We ran r2SCAN+rVV10 on Mg3HgTe4 [P-43m] and found that its elastic constant (C11) is 49.7 GPa, its elastic constant (C12) is 34.4 GPa and its elastic constant (C44) is 18.6 GPa. When GdSO4F [Pnma] is calculated with DFT (r2SCAN), the elastic constant (C11) is 213 GPa, the elastic constant (C12) is 24.4 GPa, the elastic constant (C13) is 75.1 GPa, the elastic constant (C22) is 216 GPa, the elastic constant (C23) is 55.5 GPa and the elastic constant (C33) is 189 GPa. When VPrGe3 [P63/mmc] is calculated with DFT (r2SCAN), the elastic constant (C11) is 200 GPa, the elastic constant (C12) is 64.9 GPa, the elastic constant (C13) is 42.6 GPa, the elastic constant (C33) is 149 GPa and the elastic constant (C44) is 63.7 GPa. When Nb2AgF12 [P-1] is calculated with r2SCAN+rVV10, the elastic constant (C11) is 31.0 GPa, the elastic constant (C12) is 8.9 GPa, the elastic constant (C13) is 14.3 GPa, the elastic constant (C22) is 45.4 GPa, the elastic constant (C23) is 15.7 GPa and the elastic constant (C33) is 35.1 GPa.